Computed values

According to r2SCAN meta-GGA, a neutral Ir-on-Zn antisite in Ir2ZnGa (space group P4/mmm, No. 123) (32-atom cell) has a mean outward shift of the defect site's first shell of neighbours of 0.003 Å and a largest shift of a host atom of 0.019 Å.